Calculated properties

We ran r2SCAN+U on SrCo2O4 (space group P21/m, monoclinic) and found that its rms displacement at 298 K (Sr, a) is 0.069 Å, its rms displacement at 298 K (Sr, b) is 0.066 Å, its rms displacement at 298 K (Sr, c) is 0.062 Å, its rms displacement at 298 K (Co, a) is 0.047 Å, its rms displacement at 298 K (Co, b) is 0.050 Å and its rms displacement at 298 K (Co, c) is 0.052 Å.